Simulation summary

- cubic Nb6InGa intermetallic (Pm-3): DFT (PBEsol) V/N 17.5 Å³ per atom
- monoclinic In2AlGaAs4 (indium aluminum gallium arsenide) (Pm), +1% [100] uniaxial strain: DFT (PBEsol) calculated band-gap energy 0.17 eV
- full-Heusler Ru2HfSn: DFT (PBEsol) DOS within ~0.2 eV of E_F 0.114 states/eV per atom, G_VRH 117.8 GPa, polycrystalline Young's modulus (Hill) 300.2 GPa, C11 377.8 GPa, C12 144.0 GPa, C44 118.4 GPa
- cubic BST50 (Fm-3m), -1.5% equibiaxial strain in (111): MACE-MPA-0 (machine-learned potential) E_strained − E_unstrained 6.829 meV atom⁻¹, average in-plane normal stress (+ tensile, − compressive) -5.875 GPa
- Pb2SSe, ultrathin sheet: LDA (VWN) (remark: doubtful) average electron effective mass 0.13 m₀
- cubic CsRbTiCl6 (cesium rubidium titanium chloride) (F-43m): DFT-LDA frequency of the lowest Γ-point optical mode (negative values denote imaginary frequencies) 63.35 cm⁻¹
- orthorhombic SnSiO4 (Cmmm), -1.5% equibiaxial strain in (001): DFT-LDA frequency of the lowest Γ-point optical mode (negative values denote imaginary frequencies) 120.3 cm⁻¹
- monoclinic In2YAl3N6 (indium yttrium aluminum nitride) (Cm), -1% equibiaxial strain in (001): DFT (PBEsol) calculated band-gap energy 1.50 eV